We ran EAM (force field) on TiW<sub>2</sub>Al<sub>9</sub> intermetallic (Fmmm) and found that its polycrystalline shear modulus in the Voigt-Reuss-Hill approximation is 27.19 GPa, its Hill Young's modulus E<sub>H</sub> is 74.68 GPa, its frequency of the highest optical mode at Γ in the computed cell is 296.1 cm-1, its formation energy referenced to the I4/mmm phases of TiAl<sub>3</sub> and WAl<sub>3</sub> is -17.22 meV atom⁻¹, its polycrystalline Poisson's ratio ν (Hill average) is 0.373 and its longitudinal acoustic velocity (polycrystalline average) is 4.974 km/s. We ran PET-OMat-S (machine-learned potential) on Ta<sub>2</sub>VFe intermetallic (P4/mmm) and found that its polycrystalline shear modulus in the Voigt-Reuss-Hill approximation is 65.96 GPa, its Hill Young's modulus E<sub>H</sub> is 177.7 GPa, its C<sub>11</sub> is 269.7 GPa, its C<sub>12</sub> is 160.0 GPa, its C<sub>13</sub> is 145.7 GPa and its C<sub>33</sub> is 303.3 GPa. We ran PET-OMAD-S (machine-learned potential) on Pt<sub>8</sub>CuAg<sub>3</sub>Ga<sub>4</sub> intermetallic (Immm) and found that its polycrystalline shear modulus in the Voigt-Reuss-Hill approximation is 44.31 GPa, its Hill Young's modulus E<sub>H</sub> is 123.3 GPa, its frequency of the highest optical mode at Γ in the computed cell is 216.8 cm-1, its formation energy referenced to the I4/mmm phases of Pt<sub>2</sub>CuGa and Pt<sub>2</sub>AgGa is 0.672 meV atom⁻¹, its polycrystalline Poisson's ratio ν (Hill average) is 0.392 and its longitudinal acoustic velocity (polycrystalline average) is 3.988 km/s. When Fe<sub>3</sub>CoNi<sub>6</sub> intermetallic (P2<sub>1</sub>/m) is calculated with MEAM (force field), the polycrystalline shear modulus in the Voigt-Reuss-Hill approximation is 80.63 GPa, the Hill Young's modulus E<sub>H</sub> is 210.6 GPa, the polycrystalline Poisson's ratio ν (Hill average) is 0.306, the longitudinal acoustic velocity (polycrystalline average) is 5.835 km/s, the v<sub>t</sub> (polycrystal) is 3.084 km/s and the θ<sub>D</sub> from elastic constants is 456.9 K. When LaPtAuAl<sub>2</sub> intermetallic (P4/nmm) is calculated with PET-OMAD-S (machine-learned potential), the polycrystalline shear modulus in the Voigt-Reuss-Hill approximation is 18.52 GPa, the Hill Young's modulus E<sub>H</sub> is 52.45 GPa, the C<sub>11</sub> is 122.7 GPa, the C<sub>12</sub> is 81.96 GPa, the C<sub>13</sub> is 100.8 GPa and the C<sub>33</sub> is 131.2 GPa. When YHBrI (P-3m1) is calculated with rVV10, the polycrystalline shear modulus in the Voigt-Reuss-Hill approximation is 17.08 GPa, the Hill Young's modulus E<sub>H</sub> is 43.09 GPa, the C<sub>11</sub> is 88.60 GPa, the C<sub>12</sub> is 23.97 GPa and the C<sub>13</sub> is 9.89 GPa. When barium arsenide (BaAs<sub>3</sub>) (C2/m) is calculated with PET-OMat-S (machine-learned potential), the polycrystalline shear modulus in the Voigt-Reuss-Hill approximation is 17.34 GPa, the Hill Young's modulus E<sub>H</sub> is 44.50 GPa, the polycrystalline Poisson's ratio ν (Hill average) is 0.283, the longitudinal acoustic velocity (polycrystalline average) is 3.336 km/s, the v<sub>t</sub> (polycrystal) is 1.835 km/s and the θ<sub>D</sub> from elastic constants is 197.8 K. When CuC<sub>4</sub>NH<sub>3</sub>I (P-1) is calculated with MACE-MPA-0+D3(BJ) (machine-learned potential), the polycrystalline shear modulus in the Voigt-Reuss-Hill approximation is 6.41 GPa, the Hill Young's modulus E<sub>H</sub> is 17.31 GPa and the polycrystalline Poisson's ratio ν (Hill average) is 0.351.